Calculated properties

In2MnNiO6 (P2_1/c, #14)
functional: r²SCAN+U
atomic volume: 10 Å3/atom

BaUO4 (Pbcm)
functional: HSE06
calculated bandgap: 4.0 eV

Be4TiN4 (P2/c), no spin
functional: r2SCAN
ρ: 3.28 g cm⁻³
cohesion energy: 5.54 eV per atom

ThSi2-type BaGe2
functional: r2SCAN
net magnetization: 0.0 μB per atom